Calculated properties

LAK on r²SCAN geometries predicts that an O atom (bonded to 3 In and 1 Zn; 3.95 Å from the defect) at interstitial H (charge -1; as H on metal; nearest metals Ga at 1.6 Å, Ga at 2.5 Å, In at 2.7 Å, Ga at 3.2 Å and Ga at 3.8 Å) in amorphous InGaZnO₄ with a low mass density of 5.24 g cm⁻³ (remark: such values missed their lab check; a learned potential made the glass; usually not the lowest form at this charge) has a quadrupole coupling C_Q of ¹⁷O of -2.33 MHz.